Relaxed structures from a DFT study of amorphous Mo72Si18N10; melt-quenched

They can include metastable forms, forms that only their symmetry keeps from distorting, and reference structures, such as a clean host or a free molecule. Many lattices were held, and may come from another functional. Learned potentials proposed many of the starting structures, and made any amorphous part.

A cell of the glass (101 Mo, 14 N and 25 Si atoms), relaxed in PBEsol with its volume free:
140
Lattice="12.5635 0 0 0 12.5635 0 0 0 12.5635" pbc="T T T"
Mo 11.834 11.754 0.02
Mo 7.573 4.462 0.198
Mo 6.653 1.888 0.406
Mo 10.118 9.64 0.355
Mo 3.757 3.123 0.451
Mo 8.529 12.34 0.501
Mo 4.075 0.262 0.637
Mo 8.591 7.38 0.586
Si 11.131 4.306 0.769
Mo 1.493 7.39 0.81
Mo 4.129 5.882 1.131
Mo 5.903 8.574 1.073
Si 0.061 9.376 1.059
Mo 12.266 2.07 1.156
Mo 11.347 6.849 1.15
Mo 1.162 4.627 1.309
N 10.176 11.443 1.354
Mo 6.201 11.505 1.546
Si 6.66 6.284 1.816
Si 3.592 8.335 1.871
Mo 0.961 12.211 1.87
Mo 9.219 2.811 2.046
Si 2.441 1.736 2.097
Si 3.47 11.033 2.197
Mo 10.596 0.619 2.308
Mo 6.301 3.95 2.472
N 6.825 9.8 2.474
Si 5.109 1.807 2.553
Mo 8.989 5.548 2.58
Si 9.989 8.444 2.635
Mo 8.718 10.686 2.699
Mo 3.527 4.032 2.903
Mo 11.564 10.563 2.924
Mo 7.642 0.894 3.001
Mo 1.69 9.543 3.016
Mo 11.368 4.792 3.267
Mo 2.327 6.721 3.349
Mo 7.619 8.135 3.273
Mo 0.537 2.336 3.549
Mo 12.311 7.512 3.599
Mo 5.084 9.555 3.588
Mo 4.963 6.575 3.661
N 9.717 3.738 3.857
Mo 4.704 12.39 3.898
Si 12.187 0.154 4.227
Mo 1.124 4.804 4.223
Mo 2.123 12.343 4.156
N 0.07 9.446 4.29
Mo 7.794 3.151 4.466
Mo 7.213 5.846 4.501
Si 7.069 11.561 4.552
Mo 3.246 2.216 4.672
Mo 9.849 7.068 4.733
Mo 10.752 2.25 4.812
Mo 9.881 11.843 4.796
Si 3.016 10.197 5.054
Mo 5.451 3.775 5.181
Si 3.419 5.032 5.198
Si 3.632 7.786 5.356
Si 6.302 8.121 5.374
Si 8.515 1.058 5.542
Mo 6 1.215 5.7
Mo 9.603 4.759 5.653
Mo 1.259 8.5 5.742
Mo 8.416 9.633 5.654
N 10.434 10.202 5.757
Mo 12.401 10.857 5.788
Mo 12.109 5.961 5.891
Mo 5.244 10.543 6.149
Mo 1.236 1.018 6.282
Si 3.795 0.232 6.466
Mo 1.152 3.6 6.52
Mo 11.024 8.423 6.529
N 12.125 2.266 6.629
Si 7.231 4.638 6.746
Mo 5.211 6.272 6.743
Mo 8.351 6.899 6.939
Mo 3.668 2.799 7.096
Mo 2.419 6.143 7.123
Mo 7.538 11.73 7.086
Mo 10.579 1.039 7.239
Mo 2.272 10.955 7.293
Mo 11.137 3.865 7.36
Mo 8.275 2.456 7.545
Mo 10.165 11.039 7.641
Mo 3.585 8.641 7.719
Mo 6.538 8.887 7.714
Si 0.433 7.373 7.784
Si 0.142 12.159 7.949
N 2.443 4.184 7.984
Si 9.133 8.87 8.142
Mo 5.898 0.963 8.488
N 5.181 7.576 8.478
Mo 0.036 9.7 8.549
Mo 5.856 3.644 8.63
Mo 8.85 4.87 8.654
Mo 4.931 11.178 8.66
Mo 2.754 0.759 8.818
Mo 0.36 2.009 8.881
N 4.253 2.227 8.988
Mo 0.921 5.084 8.951
Mo 6.561 6.075 9.055
Mo 10.865 7.18 9.057
Mo 8.409 0.686 9.479
Mo 7.604 10.543 9.452
Si 11.207 4.823 9.6
Mo 3.949 6.375 9.565
Mo 10.314 2.543 9.675
N 9.341 11.48 9.672
Mo 11.067 12.381 9.755
Mo 2.753 9.786 9.938
Mo 2.72 3.328 9.981
Mo 1.603 7.565 9.953
Mo 8.281 7.627 10.155
Mo 1.046 11.761 10.249
Mo 5.551 8.952 10.274
Mo 7.539 2.949 10.408
Mo 10.151 9.785 10.36
Si 3.597 12.028 10.823
Mo 4.753 1.758 10.895
Mo 12.557 9.163 11.128
Mo 6.301 12.127 11.245
Si 12.02 1.29 11.304
Mo 0.068 3.598 11.305
Mo 5.323 4.281 11.343
Mo 9.67 4.966 11.419
N 7.907 1.076 11.513
Mo 12.457 6.132 11.512
Si 10.485 7.572 11.482
Mo 2.412 5.337 11.611
N 4.299 6.113 11.607
N 8.058 6.15 11.57
Mo 6.199 6.807 11.794
Mo 1.892 1.194 11.875
Mo 3.578 8.059 11.862
Mo 7.52 9.856 12.004
Mo 9.678 2.217 12.141
N 1.907 3.372 12.154
Si 4.69 10.357 12.289
Mo 2.065 10.682 12.546

A cell of the glass (101 Mo, 14 N and 25 Si atoms), relaxed in PBEsol with its volume free:
140
Lattice="12.5318 0 0 0 12.5318 0 0 0 12.5318" pbc="T T T"
Mo 7.766 5.883 0.19
Mo 1.495 3.471 0.327
Si 5.453 1.69 0.37
Mo 9.475 4.102 0.449
Mo 11.234 9.533 0.353
Mo 0.442 0.713 0.641
Mo 11.197 2.317 0.56
Si 6.35 10.021 0.59
Mo 5.577 7.784 1.202
Mo 3.199 0.922 1.322
Mo 8.484 8.302 1.253
Mo 8.771 11.022 1.308
Mo 12.02 4.966 1.401
Mo 2.665 8.368 1.368
N 10.661 7.978 1.459
Mo 5.016 4.983 1.579
Mo 7.447 3.043 1.676
N 3.836 6.645 1.711
Mo 1.251 10.546 1.656
Mo 6.331 12.381 1.821
Mo 11.366 11.767 2.024
Mo 4.304 10.466 2.144
Si 3.121 3.375 2.233
Mo 9.314 1.135 2.267
N 2.706 11.767 2.362
Mo 2.173 5.717 2.546
Mo 0.008 7.801 2.511
Mo 10.003 6.324 2.572
Mo 0.551 2.914 2.842
Mo 7.257 5.853 2.774
Mo 5.275 2.269 2.869
Mo 10.267 3.445 3.035
N 6.214 4.085 3.043
N 8.052 11.956 2.973
Mo 10.204 9.401 3.05
Mo 1.141 0.354 3.216
Mo 7.151 10.042 3.228
Mo 4.549 7.378 3.509
N 8.906 4.863 3.594
Si 8.244 7.883 3.709
Si 11.4 1.198 3.833
Mo 12.195 5.501 4.032
N 1.261 6.873 4.023
Mo 2.374 8.668 3.996
Mo 0.076 10.173 3.95
Mo 7.253 0.909 4.086
Mo 3.139 1.798 4.245
Mo 2.781 11.237 4.377
Mo 9.616 11.683 4.382
Mo 7.618 3.545 4.501
Si 1.994 4.001 4.533
Mo 4.952 4.765 4.531
Si 5.032 9.763 4.524
Mo 5.084 12.341 4.455
Si 10.696 7.646 4.783
Si 9.329 1.674 5.122
Mo 8.953 5.915 5.338
Mo 6.394 7.209 5.252
Mo 2.808 6.18 5.374
Si 5.463 2.278 5.484
Mo 11.12 3.368 5.561
Si 0.655 12.045 5.671
Mo 0.395 7.592 5.781
Mo 8.752 9.117 5.756
Mo 7.173 11.195 5.777
Mo 0.949 2.118 5.951
Mo 11.245 9.996 5.955
Si 3.865 8.44 6.155
Mo 11.228 0.664 6.478
Mo 3.625 3.564 6.508
Si 11.247 5.674 6.454
Mo 3.024 0.6 6.596
Mo 1.804 10.037 6.649
Mo 1.01 4.811 6.71
Mo 6.732 4.467 6.793
Mo 4.457 11.025 6.807
Mo 7.356 1.336 6.864
Mo 6.204 9.18 6.977
Mo 5.027 6.368 7.291
Mo 9.3 11.7 7.344
Si 7.826 6.908 7.384
Mo 10.308 7.716 7.517
Si 9.612 2.173 7.749
Mo 2.213 7.397 7.736
Mo 5.041 1.749 7.998
N 2.678 11.288 8.03
Mo 9.464 4.815 8.078
Si 0.076 8.605 8.068
Mo 11.921 3.125 8.183
Mo 11.883 10.902 8.19
Si 6.534 11.868 8.175
Mo 1.1 0.281 8.316
Si 2.967 5.177 8.263
Mo 8.341 9.68 8.423
Mo 2.211 2.708 8.502
Mo 12.206 6.157 8.767
Mo 3.995 9.048 8.787
Mo 7.579 3.072 8.869
Si 6.321 8.022 9.066
Mo 11.125 0.59 9.231
Mo 4.823 3.895 9.365
Mo 3.954 11.996 9.396
Mo 6.899 5.614 9.493
Mo 1.695 10.107 9.506
N 0.631 3.746 9.609
Mo 8.406 0.178 9.736
Mo 8.938 7.273 9.791
Mo 4.181 6.762 9.87
Si 10.156 10.815 9.851
Mo 6.069 10.431 10.142
Mo 1.576 7.512 10.152
Mo 6.068 1.047 10.317
Mo 11.547 8.687 10.403
Mo 10.003 2.51 10.529
Mo 0.708 1.973 10.644
N 7.946 2.165 10.611
Mo 2.139 4.633 10.557
Si 9.217 4.92 10.611
N 12.107 6.628 10.797
Mo 3.65 1.831 10.916
Mo 12.412 11.464 10.971
Mo 11.859 4.512 11.108
N 11.565 1.011 11.289
Mo 6.513 8.013 11.435
Mo 8.663 9.726 11.366
Mo 2.287 11.914 11.502
Mo 6.537 3.474 11.581
Si 5.547 5.74 11.647
Mo 3.771 9.415 11.617
N 8.562 7.69 11.806
Si 7.31 11.783 11.846
Si 1.158 9.38 11.939
Si 4.012 3.94 12.096
Mo 4.743 11.848 12.101
Mo 10.163 12.302 12.059
N 2.079 1.438 12.19
Mo 10.457 6.726 12.162
Mo 3.25 6.43 12.296
Mo 8.259 1.407 12.445
Mo 0.692 6.71 12.527

A cell of the glass (101 Mo, 14 N and 25 Si atoms), relaxed in PBEsol with its volume free:
140
Lattice="12.5611 0 0 0 12.5611 0 0 0 12.5611" pbc="T T T"
Mo 4.077 4.273 0.003
Mo 0.695 12.26 0.004
Mo 4.023 7.241 0.104
Mo 2.38 9.894 0.078
Si 8.431 6.963 0.152
Mo 8.265 0.493 0.418
Mo 12.456 2.461 0.471
Mo 9.775 2.903 0.501
Mo 10.271 8.747 0.574
Mo 2.448 1.832 0.817
Mo 10.689 5.872 0.856
Mo 10.97 0.203 0.953
Mo 1.345 4.848 1.112
N 5.01 5.82 1.116
Mo 5.267 1.812 1.329
Mo 4.771 9.573 1.323
N 1.526 11.158 1.542
Mo 3.398 12.113 1.576
Mo 8.436 4.886 1.673
Mo 12.456 9.948 1.758
Mo 2.065 7.788 1.94
Mo 6.043 4.35 2.049
Mo 6.337 7.154 2.025
Si 7.07 9.581 2.128
Mo 9.25 10.717 2.111
Mo 6.491 12.126 2.142
Si 7.62 2.269 2.23
Si 3.451 3.482 2.404
Si 12.07 7.377 2.38
Mo 8.898 7.792 2.579
Mo 0.87 0.257 2.737
Si 11.214 2.051 2.703
Mo 11.57 4.55 2.653
Mo 3.77 5.891 2.837
Mo 1.128 2.69 3.199
Mo 2.413 10.255 3.153
Si 11.252 11.806 3.226
N 4.405 9.901 3.25
Mo 9.186 0.72 3.36
Mo 3.724 1.2 3.47
Si 1.216 5.68 3.458
Si 9.552 5.655 3.813
Mo 11.115 9.229 3.81
N 9.13 9.566 3.933
Mo 4.049 8.178 4.204
Mo 5.442 3.451 4.276
Mo 7.073 5.989 4.251
Mo 4.596 11.538 4.314
Mo 8.015 3.593 4.391
Mo 1.085 8.433 4.405
Mo 7.515 10.801 4.381
Si 6.568 8.434 4.525
Mo 6.633 0.942 4.574
Mo 11.65 6.568 4.765
Mo 2.722 3.688 4.916
Mo 0.344 10.956 4.932
Mo 11.798 1.04 5.054
Mo 12.406 4.001 5.109
N 8.523 0.141 5.166
Si 4.648 5.757 5.187
Mo 9.985 11.161 5.331
Mo 2.155 0.402 5.36
Mo 9.136 8.008 5.375
N 6.126 11.708 5.641
Mo 2.085 6.144 5.736
N 11.008 2.826 5.801
N 2.626 8.166 5.772
Si 4.185 1.916 5.915
Mo 2.893 10.24 5.961
Mo 9.282 1.847 6.125
Mo 9.589 5.451 6.332
N 8.398 3.715 6.439
Mo 11.406 8.76 6.493
Mo 5.73 9.841 6.459
N 10.721 0.22 6.697
Mo 6.539 2.52 6.739
Mo 6.619 4.996 6.79
Mo 7.274 7.344 6.977
Mo 4.203 7.495 6.973
Mo 7.696 11.99 6.979
Si 1.441 4.151 7.101
Mo 4.859 12.421 7.125
Mo 4.194 4.287 7.174
Mo 12.293 6.142 7.235
Si 0.537 10.527 7.393
Mo 1.558 8.251 7.617
Mo 0.025 0.385 7.691
Mo 11.809 2.861 7.669
Mo 2.35 1.939 7.762
Mo 8.193 9.585 7.806
Si 2.409 12.031 7.816
Mo 10.521 11.107 7.904
N 10.168 9.123 8.189
Mo 9.775 7.145 8.28
Mo 9.907 1.036 8.493
Mo 8.749 3.567 8.467
Mo 3.713 9.88 8.494
Si 4.737 2.128 8.609
Mo 2.472 6.11 8.554
Si 5.839 8.546 8.623
Mo 7.161 1.177 8.673
Si 10.795 4.897 9.096
Si 7.543 5.751 9.096
Mo 12.01 9.096 9.162
Mo 6.369 10.935 9.258
Mo 0.699 4.185 9.475
Mo 4.182 12.357 9.603
Mo 3.42 4.001 9.734
Mo 0.004 6.735 9.761
Mo 4.614 6.748 9.876
Mo 1.443 10.949 9.905
Mo 6.368 3.618 9.969
Mo 8.64 11.92 10.04
Mo 9.585 9.563 10.221
Mo 7.596 7.924 10.255
Mo 11.496 12.085 10.312
Mo 1.227 1.412 10.368
Mo 11.116 2.609 10.416
Mo 2.134 8.411 10.36
Si 8.697 2.093 10.704
N 4.96 4.933 10.705
Mo 4.692 9.462 10.777
Mo 6.505 0.717 11.049
Mo 10.364 7.059 10.991
Mo 8.975 4.808 11.134
Mo 4.224 1.946 11.286
Mo 2.096 5.929 11.33
N 11.976 1.075 11.536
Si 1.853 3.449 11.612
Si 12.018 4.798 11.628
Mo 12.149 9.819 11.574
Si 2.837 12.382 11.583
Mo 6.372 5.675 12.007
Mo 7.349 10.505 12.212
Si 9.82 11.085 12.185
Si 6.276 8.235 12.268
Mo 5.141 11.683 12.268
Mo 7.03 3.092 12.386
N 2.12 7.834 12.404
Mo 0.135 7.432 12.519
